## gas-phase dissociative electron attachment e⁻ + TeH(NEtMe) → Te(NEtMe)⁻ + H
PBE0-D3(BJ)//ωB97X-D3(BJ) results
remark: not checked against measurements
thermodynamic threshold (T = 0 K): 0.85 eV

## AlMe2(OiPr) adsorbed on hydroxylated bixbyite Y2O3(111), with 3.1 bridging OH per nm², coverage 0.52 per nm², intact
r2SCAN+rVV10 results
net Bader charge of the adsorbate: -0.01 e
vacuum level shift upon adsorption: 0.31 eV

## a-InGaZnO (In:Ga:Zn = 5:1:6), Zn atom (bonded to 4 O; 3.75 Å from the defect) at interstitial H (charge +1; as a hydroxyl; nearest metals Zn at 2.5 Å, Zn at 2.6 Å, In at 2.6 Å, In at 2.6 Å and In at 2.8 Å)
r2SCAN results
remark: not checked against measurements; a learned potential made the glass; without the cell's charged background, about 0.2 eV higher per unit of positive charge; with the core hole its sign may differ
Zn 1s binding energy shift in the initial-state approximation, relative to the Zn mean in the pristine film: -0.02 eV
initial-state Zn 1s core-level binding energy shift relative to the same atom in the defect-free structure: 0.10 eV

## gaseous Al(NMe3), name: (trimethylamine)aluminium
ωB97X-D3(BJ) results
zero-point energy: 3.343 eV

## perovskite modification of LaErO3, stress-free Pnma structure
PBEsol results
remark: not checked against measurements
lowest optical phonon frequency ω(Γ) for the 20-atom cell with no LO-TO correction: 68 1/cm
highest optical phonon frequency at q = 0 (20-atom cell, no non-analytical correction): 621 1/cm

## Al0.75Sc0.25N in the flat-layer P6_3/mmc-type hexagonal structure (planarity imposed), 16.7% of cation sites occupied by Y, on a wurtzite-phase (0001) template at -2% epitaxial strain, single quasirandom Al28Sc12Y8N48 supercell
HSE06 on r2SCAN+rVV10 geometries results
remark: not checked against measurements
highest occupied level with respect to that of the wurtzite film, using the anions for alignment: 1.07 eV
conduction band minimum relative to that of the wurtzite film, aligned at the anions: -0.81 eV

## a bilayer of α-In2Se3 (fourfold side down) on α-In2Se3 (fourfold side up) sliding from AcBbA BcCaB to AcBbA CaAbC stacking, sites lettered from the bottom, anions in capitals
rev-vdW-DF2 results
remark: not checked against measurements; a layer's own planes slip at some shifts, so it may keep its form only by symmetry; sensitive to the choice of valence shells
interlayer BE: 15.73 meV/Å^2
interlayer shear strength: 310 MPa

## the Σ11 (113)[1-10] symmetric tilt grain boundary in CsCl-type RuAl
r2SCAN results
remark: not checked against measurements
grain-boundary energy γGB: 1.764 J m⁻²
Vxs/A: 0.31 Å

## amorphous InGaZnO4 of low density (4.75 g/cm³), O atom (bonded to 2 In and 1 Zn at 1.89 to 2.11 Å), defect-free, quenched sample 5
HSE06 on r2SCAN geometries results
remark: such values missed their lab check; a learned potential made the glass
nuclear quadrupole coupling constant C_Q of ¹⁷O: 5.54 MHz

## CH2NCH/t-MoSi2(112) (Si-terminated)
RPBE//rev-vdW-DF2 results
remark: the same calculation in rev-vdW-DF2 missed its lab check
formation energy relative to CH4(g), NH3(g) and H2(g): 3.36 eV

## InP (F-43m) at a substitutional Mg doping level of 3.1×10²⁰ cm⁻³ (In-site dopant fraction x = 1.56%), periodically arranged neutral dopants, cell fixed to the undoped r2SCAN+rVV10 one
r2SCAN results
remark: not checked against measurements
mean normal strain (εxx + εyy + εzz)/3 on freeing the cell: -0.038 %
relative change in lattice parameter per unit dopant concentration: -1.23 Å³
computed lattice-strain component of ΔEg upon doping: 0.007 eV

## m-hafnium oxide, Bi_Hf defect, overall spin moment 1 μB when the defect charge is 0, 0 μB when it is -1
HSE06 + one-dimensional multiphonon theory results
remark: one charge is never the lowest (negative U); the host also self-traps holes; other routes probably dominate; such values missed their lab check badly, and real capture can be far faster
direct MPE hole capture cross section at 300 K (initial charge -1): 7.3e-20 cm²
direct MPE hole capture cross section at 150 K (initial charge -1): 6.8e-20 cm²
direct MPE hole capture cross section at 450 K (initial charge -1): 1.3e-19 cm²
Cp (300 K, direct multiphonon capture, defect charge q = -1 before capture): 4.8e-13 cm³/s
thermal activation energy of σp near 300 K, hole capture by the defect in charge state -1: 0.03 eV

## single ruthenium atom adsorbed on the aluminum-terminated (101) face of Ru2Al3 in the Os2Al3 structure, most stable termination, unreconstructed
RPBE results
remark: the same calculation in r2SCAN missed its lab check on pure metals' adatoms; its lowest form is Ru on Al's site plus Al adatom; may include the magnetism of the slab's underside; uses lower magnetic states in which it wasn't relaxed; this ideal face wouldn't be stable in equilibrium
migration energy Em for motion along [010]: 0.96 eV
activation energy for diffusion along [010] (formation + migration), stoichiometric crystal at 300 °C: 2.17 eV
saddle-point energy for hopping along [010], referenced to the unreconstructed defect: 0.85 eV
migration barrier perpendicular to [010]: 1.77 eV
Q⊥ (E_f + Em) for diffusion perpendicular to [010], stoichiometric crystal at 300 °C: 2.98 eV
height of the saddle point above the unreconstructed defect for motion across [010]: 1.66 eV

## vitreous GeS2, reaction S-S + HF → S-F + H-S of one molecule with one S-S bond, at one 2.05 Å bond picked for a low transition state and as typical, with the attacked S bonded to 1 S and 1 Ge, and the leaving S to 1 S and 1 Ge at an angle of 100° to the bond
r2SCAN+rVV10 results
remark: a learned potential made the glass; other bonds change too; the highest of 2 saddles; a higher saddle may lie on the way
ZPE correction to the TS energy (relative to the gas-phase molecule and the empty glass): -0.02 eV

## reaction Ta(NH2)* → Ta* + NH2* on N-terminated ε-TaN(10-11)
harmonic transition-state theory on r2SCAN+rVV10//rev-vdW-DF2 results
remark: the same calculation in rev-vdW-DF2 missed its lab check on barriers
log₁₀ of the forward rate constant kf (s⁻¹) at 200 °C: 1.7
log₁₀ of the forward rate constant kf (s⁻¹) at 300 °C: 3.7
log₁₀ of the forward rate constant kf (s⁻¹) at 400 °C: 5.1
log10 of the reverse rate constant in s⁻¹ at 300 °C, per site at unit coverages: 5.9

## O_S in free-standing monolayer 2H-MoS2 under 2% biaxial compressive strain
rev-vdW-DF2 results
q at EF = E_VBM + Eg/2: 0.00 e

## non-crystalline SiO2 with 4.1 surface OH groups per square nanometer, reaction O-[C6H15Si]* + HfCl4 → O-HfCl3* + [C6H15Si]Cl at a full inhibitor layer of butyl(dimethylamino)dimethylsilane (bound by SiMe2(nBu)(NMe2) + H* → SiC6H15* + C2H7N; 2.1 per nm²), less one molecule per cell,, 1.45 nm² periodic slab, gas held at 10 Pa
transition-state theory on ωB97M-V//r2SCAN+rVV10 results
remark: not checked against measurements; one patch of a glass that a learned potential made; the slab has a lower form; with estimated vibrations
log10 of the net rate per site in s⁻¹ at 150 °C, ignoring competing reactions: -6.1
log10 of the net rate per site in s⁻¹ at 250 °C, ignoring competing reactions: -5.1
log10 of the net rate per site in s⁻¹ at 350 °C, ignoring competing reactions: -4.4

## a-InGaZnO (In:Ga:Zn = 2:1:1), O atom (bonded to 3 In and 1 Zn; 3.13 Å from the defect) at interstitial H (charge -1; as H on metal; nearest metals Zn at 1.7 Å, In at 2.0 Å, Ga at 2.7 Å, In at 3.2 Å and In at 3.3 Å)
LAK on r2SCAN geometries results
remark: such values missed their lab check; a learned potential made the glass; usually not the lowest form at this charge
nuclear quadrupole coupling constant C_Q of ¹⁷O: 1.65 MHz

## V_Si near the fully strained Si0.5Ge0.5/Si(001) heterointerface, 0.7 Å into the Si from interface 1, at a site bonded to 1 Ge + 3 Si, Fermi level at the VBM of Si0.5Ge0.5, against Si
r2SCAN results
remark: one site in one model; the defect moves or rebonds away from this site; not checked against measurements
defect formation energy in charge state -1: 3.20 eV
defect formation energy in charge state -2: 3.52 eV

## rock-salt zirconium monophosphide, DFT-r2SCAN optimised crystal structure
r2SCAN + spin-orbit coupling + Boltzmann transport with a constant mean free path results
remark: not checked against measurements
three-axis average of the transverse orbital MR at a field-mean free path product of 100 T nm: 0.34 %
three-axis average of the transverse orbital MR at a field-mean free path product of 1000 T nm: 12 %
three-axis-averaged longitudinal orbital magnetoresistance at Bλ = 100 T·nm: 0.13 %
three-axis-averaged longitudinal orbital magnetoresistance at Bλ = 1000 T·nm: 2.8 %

## bare (100) face of TiN, reaction [C5H9O2]* + MoO2Cl2 → Cl* + [C5H9O2]MoO2Cl* at a full inhibitor layer of pivalic acid (bound by tBuCOOH → C5H9O2* + ½ H2; 3.9 per nm²), less one molecule per cell,, 1.78 nm² periodic slab, gas held at 10 Pa
transition-state theory on r2SCAN+rVV10 results
remark: not checked against measurements; a higher saddle may lie on the way; an unconfirmed saddle; other bonds change too; the adsorbed precursor is ionized, so this holds only at about one per cell; with estimated vibrations
log10(A / s⁻¹) for the reaction from the adsorbed state at 400 °C: 10.5
log10(k/s⁻¹) from the adsorbed state at 400 °C: -4.9

## Ru(0001) (clean surface), tetrakis(tert-butoxo)hafnium adsorbed on a full inhibitor layer of butanethiol (bound by BuSH → C4H9S* + ½ H2; 5.7 per nm²), less one molecule per cell,, 1.57 nm² supercell
transition-state theory on r2SCAN+rVV10 results
remark: not checked against measurements; with estimated vibrations
lg(k_des/s⁻¹), molecular desorption, T = 150 °C: 12.3

## RhCp(CO)2 adsorbed on Rh(111) precovered with 5.1 O per nm², surface cell area 1.57 nm²
RPBE//rev-vdW-DF2 results
remark: the same calculation in rev-vdW-DF2 missed its lab check on clean surfaces
ΔE_ads (negative for stable adsorption): -0.76 eV

## Si–H bond-breaking reaction of Si(OSiH3)(SiH3)2–H, a cluster model for native SiO_x on Si, with OH⁻(aq), associative pathway, 3 additional explicit waters, etchant concentration 1 mol/L
DLPNO-CCSD(T)/CBS//B3LYP-D4 plus ωB97M-V/SMD solvation results
remark: this method missed its lab check; rough, as its top isn't a saddle
Gibbs free energy barrier at 25 °C (largest rise from the reactants or any preceding minimum): 48.2 kJ mol⁻¹
common logarithm of the transition-state theory (TST) rate per bond per second in 1 molar etchant at 25 °C: 4.3

## the aqueous cleavage of the Si-O bond of Si(NHSiH3)(OSiH3)(OH)-OSiH3 (a cluster model of silicon oxynitride) by HF with H3O⁺, 3 further explicit waters, etchant at 1 mol/L, its parts already together, associative path
ωB97M-V/SMD//B3LYP-D4 results
remark: this method missed its lab check
Gibbs free energy barrier at 25 °C (largest rise from the reactants or any preceding minimum): 39.5 kJ mol⁻¹
common logarithm of the transition-state theory (TST) rate per bond per second with 1 molar pre-associated etchant at 25 °C: 5.9

## epsilon-Ti2N (P42/mnm)
TASK results
remark: not checked against measurements
ballistic conductance per unit area across the (001) plane: 0.820 ×10¹⁵ S/m²
ballistic conductance per unit area across the (100) plane: 0.424 ×10¹⁵ S/m²
ballistic conductance per unit area across the (110) plane: 0.419 ×10¹⁵ S/m²
ballistic conductance per unit area across the (101) plane: 0.742 ×10¹⁵ S/m²
ballistic conductance per unit area across the (111) plane: 0.692 ×10¹⁵ S/m²
direction-averaged specific Sharvin conductance: 0.582 ×10¹⁵ S/m²

## adsorbate-free W(110) surface, ordered monolayer of the phosphonic acid C11H25O3P (R-PO(OH)2 → RPO3H* + ½ H2, R = undecyl), 3.54 molecules per square nanometre, with 1 in the computational cell
BEEF-vdW on rev-vdW-DF2 geometries results
remark: this kind of calculation missed its lab check; such changes were mostly too negative
Φ_coated − Φ_uncoated: -1.96 eV

## a 6-layer stack of WSe2 in AbA BcB AbA BcB AbA BcB stacking, sites lettered from the bottom, anions in capitals
r2SCAN+rVV10 results
remark: not checked against measurements
interlayer binding energy Eb per interface: 21.92 meV/Å^2

## a-InGaZnO (In:Ga:Zn = 4:2:3), Zn atom (bonded to 4 O; 3.32 Å from the defect) at an O vacancy (charge +2; the missing O was bonded to 1 In, 1 Ga and 1 Zn; nearest metals Zn at 2.2 Å, In at 2.2 Å, Ga at 2.3 Å, Zn at 3.3 Å and In at 3.4 Å)
r2SCAN results
remark: not checked against measurements; a learned potential made the glass; without the cell's charged background, about 0.2 eV higher per unit of positive charge; with the core hole its sign may differ
Zn 1s binding energy shift in the initial-state approximation, relative to the Zn mean in the pristine film: 0.26 eV
initial-state Zn 1s core-level binding energy shift relative to the same atom in the defect-free structure: 0.08 eV

## Hf0.5Zr0.5O2 (polar orthorhombic Pca2₁) doped with Er on 6.25% of the cation sublattice and charge-balanced by vacancies on 1.56% of O sites, σ = 0, Hf15Zr15Er2O63 SQS (one configuration), monodomain, direction 1 = longest axis, direction 3 = +P defined from the fluorite structure
r2SCAN+rVV10 results
clamped-ion piezoelectric coefficient e33: 0.60 C m⁻²
e33^int: -2.01 C m⁻²
clamped-ion elastic modulus C33: 430 GPa

## hydrogen-covered silicon (001) 2×1 surface, reaction BH3(g) + H* → BH2* + H2(g) (exchange with a surface group; the two bonds swap partners) at a surface Ge atom next to Si, 2.36 nm² surface cell
HSE06-D3(BJ)//r2SCAN+rVV10 results
remark: not checked against measurements
overall reaction energy, from separated reactants to separated products: -0.15 eV

## O in place of one Si atom 4.5 Å below the Si-terminated CoSi2(111) surface, O relaxes off the site
RPBE on rescaled rev-vdW-DF2 geometries results
remark: the same calculation in rev-vdW-DF2 missed its lab check on pure metals; the thin clean slab is slightly more stable with its upper planes slid; in this small cell a structure with slid planes lies lower; reference state: in this small cell a structure with slid planes lies lower
energy change on moving the impurity to this site from an equivalent site 6.1 Å below the surface: -0.02 eV